Calculated properties

Q: What does GW (G0W0@r2SCAN) give for VO2F (vanadium dioxyfluoride) [Cc]?
A: The computed band gap is 3.23 eV.

Task: estimate the r²SCAN result for Ag2Au5Zn3 [C2/c].
Answer: computed band gap 0.00 eV

Q: What does r2SCAN+U give for Cr2Li5Mn3O10 [P-1]?
A: The mean Bader basin volume (Li) is 2.9 Å³, the mean Bader basin volume (Mn) is 7.7 Å³, the mean Bader basin volume (Cr) is 7.6 Å³ and the mean Bader basin volume (O) is 12.6 Å³.

Task: estimate the r²SCAN result for Al3IrZr2 [R-3m].
Answer: shear modulus 99.2 GPa, Young's modulus 245 GPa, Poisson ratio 0.24, density 7.41 g/cm³, hydrostatic bulk modulus 155 GPa and universal anisotropy index 0.02

Q: What does r²SCAN give for BPd5 [Cm]?
A: The reflectance (450 nm) is 58 %, the reflectance (550 nm) is 62 %, the reflectance (633 nm) is 65 % and the reflectance (650 nm) is 66 %.

Task: estimate the r2SCAN+U result for Br6NpRbTl2 [P2_1/c].
Answer: nearest neighbours (Np–Br) 2.90 Å, nearest neighbours (Tl–Br) 3.28 Å and nearest neighbours (Rb–Br) 3.34 Å

Q: What does r²SCAN give for Ti8Sn2C3N3 [P-3m1]?
A: The plasma frequency is 2.98 eV, the rms Fermi velocity is 3.51 ×10⁵ m/s, the resistivity times mean free path is 21.6 ×10⁻¹⁶ Ω m², the lowest plasma frequency is 1.90 eV, the highest plasma frequency is 3.39 eV and the resistivity times mean free path along best axis is 17.1 ×10⁻¹⁶ Ω m².

Q: What does r²SCAN give for 12H-Ba6Cr2Na2O17Ru2?
A: The net magnetic moment is 0.00 μB per atom.